Calculated properties

Task: estimate the DFT (r2SCAN) result for hexagonal YCo<sub>3</sub>Cu<sub>2</sub> [P6/mmm].
Answer: ratio of absorption cross-section to particle volume for a small sphere suspended in water at wavelengths of 400 to 700 nm 15 μm²/μm³ and ratio of absorption cross-section to particle volume for a small sphere suspended in water at wavelengths of 700 to 1350 nm 4.8 μm²/μm³

Q: What does DFT (r2SCAN) give for Pd7Te3 [C2/m]?
A: The ratio of absorption cross-section to particle volume for a small sphere suspended in water at wavelengths of 400 to 700 nm is 19 μm²/μm³ and the ratio of absorption cross-section to particle volume for a small sphere suspended in water at wavelengths of 700 to 1350 nm is 5.0 μm²/μm³.

Q: What does DFT (r2SCAN) give for trigonal Ta<sub>10</sub>Ga<sub>6</sub>B [P-31m]?
A: The ratio of absorption cross-section to particle volume for a small sphere suspended in water at wavelengths of 400 to 700 nm is 12 μm²/μm³ and the ratio of absorption cross-section to particle volume for a small sphere suspended in water at wavelengths of 700 to 1350 nm is 4.8 μm²/μm³.

Q: What does DFT (r2SCAN) give for hexagonal ZrNb<sub>4</sub>S<sub>8</sub> [P6<sub>3</sub>/mmc]?
A: The ratio of absorption cross-section to particle volume for a small sphere suspended in water at wavelengths of 400 to 700 nm is 9.7 μm²/μm³ and the ratio of absorption cross-section to particle volume for a small sphere suspended in water at wavelengths of 700 to 1350 nm is 3.0 μm²/μm³.

Task: estimate the DFT (r2SCAN) result for tetragonal Ni<sub>4</sub>FeS<sub>4</sub> [I-42m].
Answer: ratio of absorption cross-section to particle volume for a small sphere suspended in water at wavelengths of 400 to 700 nm 31 μm²/μm³ and ratio of absorption cross-section to particle volume for a small sphere suspended in water at wavelengths of 700 to 1350 nm 6.4 μm²/μm³

Q: What does r²SCAN+rVV10 give for Y6SiAs2Te3 [C2/m]?
A: The ratio of absorption cross-section to particle volume for a small sphere suspended in water at wavelengths of 400 to 700 nm is 12 μm²/μm³ and the ratio of absorption cross-section to particle volume for a small sphere suspended in water at wavelengths of 700 to 1350 nm is 10 μm²/μm³.

Q: What does r²SCAN+rVV10 give for tetragonal Ba<sub>2</sub>CaTe<sub>2</sub> [P4/mbm]?
A: The ratio of absorption cross-section to particle volume for a small sphere suspended in water at wavelengths of 400 to 700 nm is 11 μm²/μm³ and the ratio of absorption cross-section to particle volume for a small sphere suspended in water at wavelengths of 700 to 1350 nm is 8.7 μm²/μm³.

Q: What does DFT (r2SCAN) give for hexagonal HfNiGa [P-62m]?
A: The ratio of absorption cross-section to particle volume for a small sphere suspended in water at wavelengths of 400 to 700 nm is 10 μm²/μm³ and the ratio of absorption cross-section to particle volume for a small sphere suspended in water at wavelengths of 700 to 1350 nm is 3.7 μm²/μm³.

Q: What does DFT (r2SCAN) give for Y3C2Bi [P63/mmc]?
A: The ratio of absorption cross-section to particle volume for a small sphere suspended in water at wavelengths of 400 to 700 nm is 16 μm²/μm³ and the ratio of absorption cross-section to particle volume for a small sphere suspended in water at wavelengths of 700 to 1350 nm is 9.2 μm²/μm³.

Task: estimate the DFT (r2SCAN) result for tetragonal YRuGa<sub>5</sub> [P4/mmm].
Answer: ratio of absorption cross-section to particle volume for a small sphere suspended in water at wavelengths of 400 to 700 nm 14 μm²/μm³ and ratio of absorption cross-section to particle volume for a small sphere suspended in water at wavelengths of 700 to 1350 nm 5.6 μm²/μm³

Task: estimate the r²SCAN+rVV10 result for tetragonal La<sub>7</sub>BiSb<sub>2</sub>N<sub>2</sub> [I4/mmm].
Answer: ratio of absorption cross-section to particle volume for a small sphere suspended in water at wavelengths of 400 to 700 nm 14 μm²/μm³ and ratio of absorption cross-section to particle volume for a small sphere suspended in water at wavelengths of 700 to 1350 nm 15 μm²/μm³

Task: estimate the DFT (r2SCAN) result for Hf2Rh2Ag [P4/mbm].
Answer: ratio of absorption cross-section to particle volume for a small sphere suspended in water at wavelengths of 400 to 700 nm 16 μm²/μm³ and ratio of absorption cross-section to particle volume for a small sphere suspended in water at wavelengths of 700 to 1350 nm 6.7 μm²/μm³

Task: estimate the DFT (r2SCAN) result for ZrTiAs2 [P-6m2].
Answer: ratio of absorption cross-section to particle volume for a small sphere suspended in water at wavelengths of 400 to 700 nm 15 μm²/μm³ and ratio of absorption cross-section to particle volume for a small sphere suspended in water at wavelengths of 700 to 1350 nm 5.7 μm²/μm³

Task: estimate the DFT (r2SCAN) result for monoclinic Mg<sub>2</sub>Pd<sub>3</sub>Zn<sub>4</sub> [C2/m].
Answer: ratio of absorption cross-section to particle volume for a small sphere suspended in water at wavelengths of 400 to 700 nm 22 μm²/μm³ and ratio of absorption cross-section to particle volume for a small sphere suspended in water at wavelengths of 700 to 1350 nm 3.9 μm²/μm³

Q: What does DFT (r2SCAN) give for tetragonal Sr<sub>2</sub>AgZn [P4/mmm]?
A: The ratio of absorption cross-section to particle volume for a small sphere suspended in water at wavelengths of 400 to 700 nm is 37 μm²/μm³ and the ratio of absorption cross-section to particle volume for a small sphere suspended in water at wavelengths of 700 to 1350 nm is 7.7 μm²/μm³.

Q: What does DFT (r2SCAN) give for tetragonal SrPd<sub>2</sub>As<sub>2</sub> [I4/mmm]?
A: The ratio of absorption cross-section to particle volume for a small sphere suspended in water at wavelengths of 400 to 700 nm is 27 μm²/μm³ and the ratio of absorption cross-section to particle volume for a small sphere suspended in water at wavelengths of 700 to 1350 nm is 7.0 μm²/μm³.

Q: What does DFT (r2SCAN) give for monoclinic Sr<sub>4</sub>Au<sub>5</sub>Ge<sub>2</sub> [P2/m]?
A: The ratio of absorption cross-section to particle volume for a small sphere suspended in water at wavelengths of 400 to 700 nm is 22 μm²/μm³ and the ratio of absorption cross-section to particle volume for a small sphere suspended in water at wavelengths of 700 to 1350 nm is 9.6 μm²/μm³.

Q: What does DFT (r2SCAN) give for tetragonal HfCuGa<sub>2</sub> [P4/mmm]?
A: The ratio of absorption cross-section to particle volume for a small sphere suspended in water at wavelengths of 400 to 700 nm is 12 μm²/μm³ and the ratio of absorption cross-section to particle volume for a small sphere suspended in water at wavelengths of 700 to 1350 nm is 6.4 μm²/μm³.

Task: estimate the DFT (r2SCAN) result for tetragonal Au<sub>2</sub>Zn<sub>2</sub>Sn [P4/mbm].
Answer: ratio of absorption cross-section to particle volume for a small sphere suspended in water at wavelengths of 400 to 700 nm 8.1 μm²/μm³ and ratio of absorption cross-section to particle volume for a small sphere suspended in water at wavelengths of 700 to 1350 nm 1.9 μm²/μm³

Q: What does DFT (r2SCAN) give for hexagonal Ta<sub>4</sub>GeSiC<sub>2</sub> [P-6m2]?
A: The ratio of absorption cross-section to particle volume for a small sphere suspended in water at wavelengths of 400 to 700 nm is 12 μm²/μm³ and the ratio of absorption cross-section to particle volume for a small sphere suspended in water at wavelengths of 700 to 1350 nm is 4.7 μm²/μm³.

Task: estimate the DFT (r2SCAN) result for ScHf2Al6 [P6/mmm].
Answer: ratio of absorption cross-section to particle volume for a small sphere suspended in water at wavelengths of 400 to 700 nm 10 μm²/μm³ and ratio of absorption cross-section to particle volume for a small sphere suspended in water at wavelengths of 700 to 1350 nm 5.3 μm²/μm³

Q: What does DFT (r2SCAN) give for monoclinic Au<sub>8</sub>InGe<sub>2</sub> [C2/m]?
A: The ratio of absorption cross-section to particle volume for a small sphere suspended in water at wavelengths of 400 to 700 nm is 14 μm²/μm³ and the ratio of absorption cross-section to particle volume for a small sphere suspended in water at wavelengths of 700 to 1350 nm is 2.6 μm²/μm³.

Task: estimate the DFT (r2SCAN) result for hexagonal Mg<sub>15</sub>Zr [P-6m2].
Answer: ratio of absorption cross-section to particle volume for a small sphere suspended in water at wavelengths of 400 to 700 nm 9.3 μm²/μm³ and ratio of absorption cross-section to particle volume for a small sphere suspended in water at wavelengths of 700 to 1350 nm 2.2 μm²/μm³

Task: estimate the DFT (r2SCAN) result for tetragonal Y<sub>5</sub>Rh<sub>2</sub>Te [I4/mcm].
Answer: ratio of absorption cross-section to particle volume for a small sphere suspended in water at wavelengths of 400 to 700 nm 17 μm²/μm³ and ratio of absorption cross-section to particle volume for a small sphere suspended in water at wavelengths of 700 to 1350 nm 6.3 μm²/μm³

Q: What does DFT (r2SCAN) give for monoclinic Ca<sub>2</sub>ScZrAs<sub>4</sub> [P2/m]?
A: The ratio of absorption cross-section to particle volume for a small sphere suspended in water at wavelengths of 400 to 700 nm is 19 μm²/μm³ and the ratio of absorption cross-section to particle volume for a small sphere suspended in water at wavelengths of 700 to 1350 nm is 8.2 μm²/μm³.

Task: estimate the DFT (r2SCAN) result for monoclinic La<sub>3</sub>Pd<sub>2</sub>Au<sub>4</sub> [C2/m].
Answer: ratio of absorption cross-section to particle volume for a small sphere suspended in water at wavelengths of 400 to 700 nm 20 μm²/μm³ and ratio of absorption cross-section to particle volume for a small sphere suspended in water at wavelengths of 700 to 1350 nm 8.0 μm²/μm³

Q: What does DFT (r2SCAN) give for MgNiRhAl [F-43m]?
A: The ratio of absorption cross-section to particle volume for a small sphere suspended in water at wavelengths of 400 to 700 nm is 23 μm²/μm³ and the ratio of absorption cross-section to particle volume for a small sphere suspended in water at wavelengths of 700 to 1350 nm is 6.6 μm²/μm³.

Task: estimate the DFT (r2SCAN) result for cubic Cs<sub>2</sub>TlF<sub>6</sub> [Fm-3m].
Answer: ratio of absorption cross-section to particle volume for a small sphere suspended in water at wavelengths of 400 to 700 nm 14 μm²/μm³ and ratio of absorption cross-section to particle volume for a small sphere suspended in water at wavelengths of 700 to 1350 nm 3.9 μm²/μm³

Q: What does DFT (r2SCAN) give for tetragonal V<sub>2</sub>B [I4/mcm]?
A: The ratio of absorption cross-section to particle volume for a small sphere suspended in water at wavelengths of 400 to 700 nm is 10 μm²/μm³ and the ratio of absorption cross-section to particle volume for a small sphere suspended in water at wavelengths of 700 to 1350 nm is 3.7 μm²/μm³.

Q: What does DFT (r2SCAN) give for trigonal Pd<sub>2</sub>CuGa<sub>6</sub> [P-3m1]?
A: The ratio of absorption cross-section to particle volume for a small sphere suspended in water at wavelengths of 400 to 700 nm is 14 μm²/μm³ and the ratio of absorption cross-section to particle volume for a small sphere suspended in water at wavelengths of 700 to 1350 nm is 2.4 μm²/μm³.

Q: What does DFT (r2SCAN) give for tetragonal La<sub>2</sub>Pd<sub>3</sub>AuAl<sub>4</sub> [P-4m2]?
A: The ratio of absorption cross-section to particle volume for a small sphere suspended in water at wavelengths of 400 to 700 nm is 32 μm²/μm³ and the ratio of absorption cross-section to particle volume for a small sphere suspended in water at wavelengths of 700 to 1350 nm is 5.2 μm²/μm³.

Q: What does DFT (r2SCAN) give for cubic YCuAuIn [F-43m]?
A: The ratio of absorption cross-section to particle volume for a small sphere suspended in water at wavelengths of 400 to 700 nm is 22 μm²/μm³ and the ratio of absorption cross-section to particle volume for a small sphere suspended in water at wavelengths of 700 to 1350 nm is 4.3 μm²/μm³.